First-principles data

crystal  system  functional  remark  result
the reaction MoI* → Mo* + I* on Mo(111)  -  RPBE//rev-vdW-DF2  -  transition-state energy relative to the adsorbed reactant 0.29 eV
the reaction CH2NH2* → CHNH2* + H* on Si-terminated TaSi2(10-12)  -  optB88-vdW//rev-vdW-DF2  the same calculation in rev-vdW-DF2 missed its lab check  transition-state energy relative to the adsorbed reactant 1.33 eV
ring opening of adsorbed cyclo[CCCH₂CH₂CH(O)CCHCH₂] to CCHCH₂CCCH₂CH₂CHO* on Ir(211)  -  r²SCAN+rVV10//rev-vdW-DF2  the same calculation in rev-vdW-DF2 missed its lab check  transition-state energy relative to the adsorbed reactant 0.85 eV
decomposition of surface-bound CH₃NH to surface-bound CH₃ and NH on aluminum-terminated RuAl(100)  -  r²SCAN+rVV10//rev-vdW-DF2  the same calculation in rev-vdW-DF2 missed its lab check  transition-state energy relative to the adsorbed reactant 2.41 eV
Si(CH₃)₂(CHCH₂)(ads) → Si(CH₃)(CHCH₂)(ads) + CH₃(ads) on Al-terminated theta-CuAl₂(001)  -  RPBE//rev-vdW-DF2  -  transition-state energy relative to the adsorbed reactant 1.03 eV
the reaction cyclo[C(O)CH2CHCHCHCHCHCH]* → cyclo[C(O)CHCHCHCHCHCHCH]* + H* on Cu(111)  -  optB88-vdW//rev-vdW-DF2  the same calculation in rev-vdW-DF2 missed its lab check  transition-state energy relative to the adsorbed reactant 1.12 eV; TS energy vs. gas-phase reactant 0.01 eV
Co(CH₂CHCH₂)(CO)₂(a) → Co(CH₂CHCH₂)(CO)(a) + CO(a) on the cobalt (0001) surface  -  optB88-vdW//rev-vdW-DF2  the same calculation in rev-vdW-DF2 missed its lab check; the saddle has no imaginary mode on a rigid slab  transition-state energy relative to the adsorbed reactant 0.27 eV
the reaction MoO2(NH2)Br* → MoO2(NH)Br* + H* on Mo/N-terminated β-Mo2N(001)  -  optB88-vdW//rev-vdW-DF2  the same calculation in rev-vdW-DF2 missed its lab check  transition-state energy relative to the adsorbed reactant 1.56 eV
on Rh(211), the step BH₂OC(CH₃)(CHC(CH₃)(O))(a) → acac(a) + BH₂(a)  acac: acetylacetonate  rev-vdW-DF2  this method missed its lab check  transition-state energy relative to the adsorbed reactant 0.86 eV; TS energy vs. gas-phase reactant -1.73 eV
Me-amd ligand loss from AlH₂(Me-amd)* to give AlH₂* and Me-amd* on IrAl(110) with Al/Ir termination  Me-amd: N,N'-dimethylacetamidinate  optB88-vdW//rev-vdW-DF2  the same calculation in rev-vdW-DF2 missed its lab check; a bond is so stretched that an adsorbate may be little more than its pieces; the barrier may be far too high, as the path may not begin at the reactant's lowest pose; DFT didn't follow the whole path  transition-state energy relative to the adsorbed reactant 1.71 eV
the reaction SiBr2Cl2* → SiBr2Cl* + Cl* on Si-terminated tetragonal MoSi2(112)  -  r²SCAN+rVV10//rev-vdW-DF2  the same calculation in rev-vdW-DF2 missed its lab check  transition-state energy relative to the adsorbed reactant 0.93 eV; TS energy vs. gas-phase reactant 0.42 eV
reaction Ti(CH3CH(CH3)O)3* → Ti(CH3CH(CH3)O)2* + CH3CH(CH3)O* on Si-terminated C49-TiSi2(021) (axes a < c < b)  -  r²SCAN+rVV10//rev-vdW-DF2  the same calculation in rev-vdW-DF2 missed its lab check  transition-state energy relative to the adsorbed reactant 0.49 eV
reaction AlH(Me-amd)* → Al(Me-amd)* + H* on Ru(0001)  Me-amd: N,N'-dimethylacetamidinate  r²SCAN+rVV10//rev-vdW-DF2  the same calculation in rev-vdW-DF2 missed its lab check  transition-state energy relative to the adsorbed reactant 0.12 eV
the reaction SiH2* → SiH* + H* on Ni-terminated δ-Ni2Si(100) (axes b < a < c)  -  r²SCAN+rVV10//rev-vdW-DF2  the same calculation in rev-vdW-DF2 missed its lab check; the surface itself rearranges  transition-state energy relative to the adsorbed reactant 0.41 eV
reaction Pt(cyclo[CCHCHCHCH])(CH3)3* → Pt(CH3)3* + cyclo[CCHCHCHCH]* on Si-terminated PtSi(011) (axes b < a < c)  -  rev-vdW-DF2  this method missed its lab check  transition-state energy relative to the adsorbed reactant 0.71 eV
the reaction Ta(CH3)3* → Ta(CH3)2* + CH3* on Al-terminated Al3Ta(110)  -  rev-vdW-DF2  this method missed its lab check; the saddle has no imaginary mode on a rigid slab  transition-state energy relative to the adsorbed reactant 0.65 eV
reaction NbH3Cp2* → NbH3(cyclo[CCHCHCHCH])(Cp)* + H* on Si-terminated NbSi2(10-12)  -  RPBE//rev-vdW-DF2  the barrier may be far too high, as the path may not begin at the reactant's lowest pose  transition-state energy relative to the adsorbed reactant 0.83 eV; TS energy vs. gas-phase reactant 0.67 eV
the reaction CHNH* → CNH* + H* on Si-terminated Mo5Si3(110)  -  rev-vdW-DF2  this method missed its lab check; the barrier may be too low, as DFT didn't follow the whole path; a much lower path may exist  transition-state energy relative to the adsorbed reactant 1.30 eV
splitting of C₂H₅* into CH₃* and CH₂* on the tetragonal WSi₂(112) surface with silicon as the outermost layer  -  optB88-vdW//rev-vdW-DF2  the same calculation in rev-vdW-DF2 missed its lab check  transition-state energy relative to the adsorbed reactant 2.55 eV
reaction Mo(C6H6)2* → Mo(cyclo[CCHCHCHCHCH])(C6H6)* + H* on Si-terminated Mo3Si(110)  -  RPBE//rev-vdW-DF2  the barrier may be too low, as DFT didn't follow the whole path  transition-state energy relative to the adsorbed reactant 1.02 eV; TS energy vs. gas-phase reactant 0.99 eV
reaction SiCl* → Cl* + Si* on Si-terminated TiSi(210) (axes b < c < a)  -  r²SCAN+rVV10//rev-vdW-DF2  the same calculation in rev-vdW-DF2 missed its lab check  transition-state energy relative to the adsorbed reactant 0.16 eV
surface reaction SiIOC(CH₃)(CHC(CH₃)(O))(ads) → SiOC(CH₃)(CHC(CH₃)(O))(ads) + I(ads) on MnP-type RhSi(011) with Si termination (lattice parameters b < a < c)  -  r²SCAN+rVV10//rev-vdW-DF2  the same calculation in rev-vdW-DF2 missed its lab check  transition-state energy relative to the adsorbed reactant 0.94 eV
cyclo[C(CHCH₃)CHCHCHCH]* → cyclo[C(CHCH₃)CCHCHCH]* + H* on Ni/Si-terminated NiSi(111)  -  optB88-vdW//rev-vdW-DF2  the same calculation in rev-vdW-DF2 missed its lab check; the surface itself rearranges  transition-state energy relative to the adsorbed reactant 1.83 eV; TS energy vs. gas-phase reactant -0.52 eV
the reaction iPr-dad* → CH3CH(CH3)NCHCH* + CH3CH(CH3)N* on Si-terminated NiSi2(111)  iPr-dad: 1,4-diisopropyl-1,4-diazabutadiene  RPBE//rev-vdW-DF2  -  transition-state energy relative to the adsorbed reactant 1.61 eV; TS energy vs. gas-phase reactant 0.72 eV